First-principles data

When C on As's site next to interstitial H in zinc-blende AlAs [F-43m] (in its lowest form at each charge) is calculated with DD-r2SCAN (remark: not checked against measurements), the lowest principal elastic dipole moment at charge 0 (positive sign: defect expands the lattice) is -9.0 eV, the median of the three elastic dipole tensor eigenvalues for the defect with charge 0 (positive when the crystal tends to expand) is -9.0 eV and the highest principal component of the elastic dipole tensor, P$_{max}$ (charge state 0, positive for expansion of the host) is -1.8 eV. When the reaction BCl3 → BCl2* + Cl* (opening one of the surface's Si-O bonds) on dehydrated a-SiO$_{2}$ (1.4 free OH nm⁻², strained and exposed Si) (cell footprint 1.45 nm², gas pressure set to 10 Pa) is calculated with transition-state theory on r2SCAN+rVV10 (remark: this method missed its lab check on sticking probabilities; one patch of a glass that a learned potential made; the product can fall back, so it assumes a further step that takes 1 s; the slab has a lower form), the log10(r$_{net}$ / s⁻¹) per site at 150 °C, competing reactions neglected is 3.4, the log10(r$_{net}$ / s⁻¹) per site at 250 °C, competing reactions neglected is 2.8, the log10(r$_{net}$ / s⁻¹) per site at 350 °C, competing reactions neglected is 1.4 and the log10(r$_{net}$ / s⁻¹) per site at 450 °C, competing reactions neglected is -0.5. We ran scalar-relativistic r2SCAN on a neutral B atom interacting with a neutral Ba atom in vacuum (lowest-energy state found, classical scattering from the repulsive branch, B incident on Ba at rest, as a function of laboratory energy) (remark: not checked against measurements) and found that its nuclear stopping cross-section S$_{n}$(E) at E = 108 eV is 43.8 eV Å², its nuclear stopping cross-section S$_{n}$(E) at E = 324 eV is 70.9 eV Å², its nuclear stopping cross-section S$_{n}$(E) at E = 1079 eV is 107 eV Å² and its nuclear stopping cross-section S$_{n}$(E) at E = 3236 eV is 135 eV Å². We ran r2SCAN-D4//PBE0-D3(BJ) on the gas-phase reaction Cr(hfac)3 → Cr(hfac)2 + hfac (hfac: hexafluoroacetylacetonato) (remark: not checked against measurements) and found that its BDE_298 is 365.3 kJ mol⁻¹. We ran transition-state theory on r2SCAN+rVV10 (no better than guessing on published processes) on the initial uptake of methoxo(methyl)bis(methylcyclopentadienyl)hafnium after the inhibitor bis(dimethylamino)dimethylsilane (100 Pa; a full layer wherever it stays) on bare W(110) vs. amorphous Si$_{3}$N$_{4}$ (4.3 nm⁻² NH$_{2}$, 4.3 nm⁻² NH) (at 10 Pa precursor) (remark: this method missed its lab check on sticking probabilities; first steps on ideal surfaces, not a film's selectivity; one patch of a glass that a learned potential made; the slab has a lower form; this approach missed its lab check on selectivity; uptake on W(110) may be too high) and found that its lg of the substrate-to-substrate uptake rate ratio, W(110) divided by Si$_{3}$N$_{4}$, T = 150 °C is -3.7, its lg of the substrate-to-substrate uptake rate ratio, W(110) divided by Si$_{3}$N$_{4}$, T = 250 °C is -2.9 and its lg of the substrate-to-substrate uptake rate ratio, W(110) divided by Si$_{3}$N$_{4}$, T = 350 °C is -2.3. We ran HSE06 on r2SCAN geometries on a Zn atom (bonded to 4 O; 3.79 Å from the defect) at interstitial H (charge -1; as H on metal; nearest metals In at 1.9 Å, In at 2.0 Å, In at 2.7 Å, Zn at 2.9 Å and In at 3.2 Å) in amorphous 3:1:1 indium-gallium-zinc oxide (remark: such values missed their lab check; a learned potential made the glass; usually not the lowest form at this charge; includes a lasting rearrangement of the glass) and found that its ⁶⁷Zn quadrupole coupling C_Q (eQV_zz/h) is 21.8 MHz. When the reaction O-H* + Ru(tmm)(CO)3 → O-Ru(CO)3(tmm·H)* (Ru(tmm)(CO)3 = tricarbonyl(trimethylenemethane)ruthenium) at a full inhibitor layer of aniline (bound by aniline + OH* → C6H6N* + H2O; 4.5 per nm²) on amorphous Al2O3 with 7.2 OH per nm² (1.11 nm² cell) is calculated with rev-vdW-DF2//r2SCAN+rVV10 (remark: not checked against measurements; from a constrained structure, not a true saddle; one patch of a glass that a learned potential made; the slab has a lower form), the E$_{TS}$ relative to the separated reactants is 8.28 eV, the energy barrier with respect to the adsorbed state is 8.69 eV and the TS energy on the inhibited surface relative to that on the uninhibited surface, each at its best site is 7.58 eV. When the reaction C4H9S* → C4H8 + S* + H* at a full inhibitor layer of butanethiol (bound by BuSH + OH* → C4H9S* + H2O; 4.1 per nm²) on amorphous WO$_{3}$ with 4.1 × 10¹⁴ OH/cm² (model of W native oxide) (1.46 nm² surface unit cell) is calculated with transition-state theory on ωB97M-V//r2SCAN+rVV10 (remark: r2SCAN+rVV10 missed its lab check on layers' densities and losses; one patch of a glass that a learned potential made; the loss may only thin the layer), the log10(r$_{net}$ / s⁻¹) per site at 150 °C, competing reactions neglected is -12.2, the log10(r$_{net}$ / s⁻¹) per site at 250 °C, competing reactions neglected is -7.4, the log10(r$_{net}$ / s⁻¹) per site at 350 °C, competing reactions neglected is -4.2 and the log10(r$_{net}$ / s⁻¹) per site at 450 °C, competing reactions neglected is -1.8. We ran ωB97M-V/SMD//B3LYP-D4 on the reaction in which H$_{2}$O$_{2}$ in water oxidizes the germanium–silicon bond of the SiGe model cluster GeH(SiH$_{3}$)F-SiH$_{3}$ (stepwise oxidative pathway, 1 M etchant, 3 added explicit waters) (remark: this method missed its lab check; ωB97M-V's barriers for Ge and SiGe are far above those from measured etch rates) and found that its Gibbs free energy of activation ΔG‡ at 25 °C for the greatest climb from the reactants or any previously reached minimum is 99.5 kJ mol⁻¹, its log10 of the per-bond transition state theory rate in s⁻¹ at 25 °C in 1 M etchant is -4.6 and its dilute-limit log k at 25 °C (k = second-order Eyring rate constant per bond in M⁻¹ s⁻¹) is -4.6. When an O atom (bonded to 1 In, 1 Ga and 1 Zn at 1.88 to 2.04 Å) in amorphous 2:2:1 indium-gallium-zinc oxide (defect-free, melt-quenched sample 6) is calculated with r2SCAN with semicore states (remark: such values missed their lab check; a learned potential made the glass), the ¹⁷O QCC (C_Q) is 5.15 MHz. We ran PBEsol (partly with r2SCAN force constants) + T-matrix and Boltzmann transport on Zn$_{i}$ in Si (q = +1, 1 unpaired spin, without phonon-carrier scattering) (remark: the same calculation in r2SCAN missed its lab check on dopants that give free carriers; leaves out scattering by the defect's spin or reorientation) and found that its lattice thermal conductivity (LTC) with 1 × 10^17 defects/cm^3 at room temperature is 131 W m⁻¹ K⁻¹, its lattice thermal conductivity κ$_{L}$ (300 K, 1e18 defects/cm³) is 127 W m⁻¹ K⁻¹, its k$_{L}$ (300 K, defect conc. 1e19 cm⁻³) is 108 W m⁻¹ K⁻¹, its κ$_{L}$ at room temperature with 1 × 10²⁰ defects/cm³ is 65.1 W m⁻¹ K⁻¹ and its lattice part of the thermal conductivity at room temperature with 1 × 10²¹ defects per cm³ is 26.0 W m⁻¹ K⁻¹. When a regular Si-Si bond near the nitrided SiO$_{2}$/Si(001) interface (1.2 Å into the Si from interface 1, total charge 0, reaction: Si-Si + NH3 → Si-NH2 + H-Si) is calculated with r2SCAN+rVV10 (remark: one path at one site in one model; not checked against measurements), the energy of the reaction-path starting point relative to the neutral site and NH$_{3}$ at infinite separation is -0.31 eV, the apparent reaction barrier measured from the isolated neutral site and gaseous NH$_{3}$ is 1.77 eV and the energy change from the isolated neutral site and gaseous NH$_{3}$ to the final state is 0.36 eV. When an O atom (bonded to 1 In and 3 Zn; 2.66 Å from the defect) at an O vacancy (charge +2; the missing O was bonded to 1 In and 3 Zn; nearest metals Zn at 1.7 Å, In at 2.0 Å, Zn at 2.6 Å, Zn at 3.1 Å and Zn at 3.2 Å) in a-InZnO (In:Zn = 1:3) is calculated with r2SCAN meta-GGA (remark: such values missed their lab check; a learned potential made the glass), the ¹⁷O QCC (C_Q) is 2.21 MHz and the quadrupolar asymmetry parameter η$_{Q}$ is 0.80. We ran r2SCAN meta-GGA on an O atom (bonded to 4 In; 3.47 Å from the defect) at an O vacancy holding two H (charge +2; as one H on metal and a hydroxyl; the missing O was bonded to 1 In, 1 Ga and 2 Zn; nearest metals Zn at 1.7 Å, Ga at 2.0 Å, Zn at 2.1 Å, In at 3.0 Å and Ga at 3.4 Å) in amorphous 3:1:2 indium-gallium-zinc oxide (remark: such values missed their lab check; a learned potential made the glass; includes a lasting rearrangement of the glass) and found that its ¹⁷O QCC (C_Q) is 2.42 MHz and its quadrupolar asymmetry parameter η$_{Q}$ is 0.18. When an F atom (bonded to W, and to Ga of the surface) of intact adsorbed WF6 on bare amorphous InGaZnO4 (coverage 0.86 per nm²) is calculated with r2SCAN on r2SCAN+rVV10 geometries (remark: one small patch, and a learned potential made the glass; partly dissociated, with a bond stretched by over 18%; a bond of the surface opens), the F Bader charge (ground state) is -0.71 e, the F Bader charge (core-hole state, incl. hole charge) is 0.00 e and the extra electrons in the adsorbate's Bader volumes with the core hole relative to the ground state (overestimate of charge transfer) is 0.21. When P-covered θ-CuAl$_{2}$(001) surface with Al termination (atomic P adlayer) (1.46 nm² surface supercell) is calculated with rev-vdW-DF2 (remark: not checked against measurements; the surface itself rearranges), the adlayer formation energy per adsorbate at 5.5/nm², with gaseous PH$_{3}$ and H$_{2}$ as reference states is -1.53 eV, the adlayer formation energy per adsorbate at 6.2/nm², with gaseous PH$_{3}$ and H$_{2}$ as reference states is -1.40 eV, the adlayer formation energy per adsorbate at 6.8/nm², with gaseous PH$_{3}$ and H$_{2}$ as reference states is -1.29 eV and the adlayer formation energy per adsorbate at 8.2/nm², with gaseous PH$_{3}$ and H$_{2}$ as reference states is -1.05 eV. We ran HSE06 hybrid DFT on oxygen vacancy near the a-ZrO$_{2}$/a-Al$_{2}$O$_{3}$ interface (d = 0.9 Å from interface 1 into a-Al$_{2}$O$_{3}$, first shell 2 Al / 1 Zr) (remark: one site in one model) and found that its total spin magnetic moment (q = +2) is 0.00 μB and its closest Al···Zr approach across the vacancy at charge state +2 is 4.57 Å. When an hcp Ru(0001)–S–Ru(0001) junction with 3.5 S atoms per nm² (bottom layer named first, in-plane close-packed directions parallel) is calculated with LAK + Landauer transport (remark: the same calculation in r2SCAN missed its lab check on sharp joins of pure metals; an idealized interface), the area-normalized resistance is 0.376 fΩ m², the mean electron reflectivity is 39.1 % and the Landauer G/A is 1.040 ×10¹⁵ S/m². When a single Cu adatom at an Mg-substituted B-type step of Cu(111), with every second edge atom replaced by Mg is calculated with transition-state theory on PBEsol with r2SCAN+rVV10's prefactor (remark: the same calculation in r2SCAN+rVV10 missed its lab check on barriers; the adatom is metastable, as it's lower once it enters or rearranges the surface; the added element's arrangement is assumed; the prefactor is assumed, and may be tenfold off; only a scale, as the barrier is under 3 kT), the k$_{ex}$,down per path (T = 400 °C) is 1.1e+11 s⁻¹. When the reaction Ir(CH2CHCH2)3* → Ir(CH2CHCH2)2(CH2CHCH)* + H* on Ir(211) is calculated with RPBE//rev-vdW-DF2, the reaction barrier measured from the adsorbed reactant is 0.16 eV and the E$_{a}$,app (from the gas-phase reactant) is -2.70 eV. We ran r2SCAN meta-GGA on a near-interface Si dangling bond backed by three N, Si$_{3}$N$_{4}$ on the polar faces of Al$_{0.25}$Ga$_{0.75}$N (1.0 Å into the amorphous Si3N4 from interface 2, the N face, (000-1), of Al0.25Ga0.75N against Si3N4, total charge 0, reaction: Si• + HF → Si-F + H) (remark: one path at one site in one model; the released atom ends up bonded, not free; the start was held apart, and is no minimum; a doubtful saddle; no saddle lies above both ends; not checked against measurements) and found that its forward activation energy is 0.00 eV. When nitrogen substituting for oxygen in amorphous indium gallium zinc oxide (In:Ga:Zn = 1:2:1) (O site, original bond lengths 1.84 Å (Ga), 1.92 Å (Zn), 2.10 Å (In)) is calculated with DD-PBE0 (remark: a learned potential made the glass; not checked against measurements, and a related check on crystals missed; a single hole may be bound too weakly; one site in one model; includes a lasting rearrangement of the glass), the effective electron–electron correlation energy U is 1.16 eV. When a C atom (bonded to H, C and N; 3.0 Å above the adsorbate-free surface's top heavy atom) of intact adsorbed imidazole on pristine TiN (100) facet (surface coverage 0.86 nm⁻²) is calculated with RPBE ΔSCF on r2SCAN+rVV10 geometries (remark: its lab check passed, but had no case like this; the hole is probably overscreened in this small cell), the C 1s core-level binding energy relative to E$_{F}$ (calibrated against one experimental peak) is 286.23 eV. We ran HSE06 + Boltzmann transport with a constant mean free path on hexagonal STi [P$\bar{6}$m2] (relaxed using the r2SCAN functional) (remark: the same calculation in r2SCAN missed its lab check) and found that its apparent carrier conc. n$_{Hall}$ at 295 K (from magnitude of avg. R$_{H}$) is 0.156 ×10²² cm⁻³ and its 295 K Hall mobility per nm of MFP is 3.98 cm²/(V s). We ran HSE06 on r2SCAN geometries on a Ga atom (neighbours O at 1.85, 1.86 and 1.92 Å; nearest metal Ga at 3.02 Å; 1.77 Å from the defect) with the most spin in its sphere at an O vacancy (charge +1; the missing O was bonded to 2 Ga and 2 Zn; nearest metals Ga at 1.8 Å, Zn at 2.1 Å, Ga at 2.4 Å, Zn at 2.5 Å and Ga at 3.4 Å) in a-GaZnO (Ga:Zn = 2:1) (remark: not checked against measurements; a learned potential made the glass; this method's Ga and In couplings were 30 to 70% too small in two measured radicals; the isotropic part lacks core polarization; this form is never the stable one in HSE06) and found that its Ga-69 isotropic HFCC is 3110 MHz, its principal value of A(⁶⁹Ga) with the smallest magnitude is 3028 MHz, its intermediate-magnitude principal value of the ⁶⁹Ga hyperfine tensor is 3029 MHz and its largest-magnitude principal component of the gallium-69 hyperfine interaction is 3272 MHz. We ran B2GP-PLYP-D3(BJ)//ωB97X-D3(BJ) on the gas-phase dissociation InMe(NEt2) → InMe + NEt2 (remark: not checked against measurements) and found that its dissociation energy at 0 K is 1.08 eV. We ran ωB97M-V//ωB97X-D3(BJ) on the gas-phase dissociative ionization e⁻ + ZrMeCl3 → ZrCl3 + CH3⁺ + 2 e⁻ (remark: not checked against measurements) and found that its thermochemical threshold at 0 K is 12.73 eV. We ran r2SCAN meta-GGA on an O atom (bonded to 1 In, 1 Ga and 2 Zn at 1.98 to 2.21 Å) in amorphous 2:1:2 indium-gallium-zinc oxide (defect-free, melt-quenched sample 3) (remark: such values missed their lab check; a learned potential made the glass) and found that its ¹⁷O QCC (C_Q) is 1.63 MHz and its quadrupolar asymmetry parameter η$_{Q}$ is 0.22. When dissolved Co in Os [P63/mmc] is calculated with PBEsol on r2SCAN geometries (remark: the same calculation in r2SCAN missed its lab check on differences between solutes), the equilibrium activation energy for diffusion by the vacancy mechanism, relative to its most stable site is 6.21 eV. When the reaction SiHF(g) + e⁻ → SiF⁺(g) + H(g) + 2e⁻ is calculated with PBE0-D3(BJ)//ωB97X-D3(BJ) (remark: not checked against measurements), the thermochemical threshold at 0 K is 10.51 eV. When the gas-phase dissociative electron attachment e⁻ + SiMeCl2 → SiMeCl + Cl⁻ is calculated with ωB97M-V//ωB97X-D3(BJ) (remark: not checked against measurements), the thermochemical threshold at 0 K is -0.34 eV. We ran rev-vdW-DF2//r2SCAN+rVV10 on the reaction C3H8(g) → CH(CH3)2* + H* (dissociative adsorption; CH(CH3)2 goes to the Ga adatom and H to the N rest atom) at an adatom and the nearest rest atom (bare Ga and bare N) on clean Ga-adatom GaN(000$\bar{1}$)-(2×2) surface (surface cell area 1.05 nm²) (remark: r2SCAN+rVV10 missed its lab check on barriers) and found that its activation energy with respect to the adsorbed reactant is 1.06 eV, its E$_{TS}$ relative to separated reactants is 0.68 eV, its reverse activation barrier E$_{a}$(rev) is 3.06 eV and its overall energy barrier (largest rise from any state to a later one) is 1.06 eV.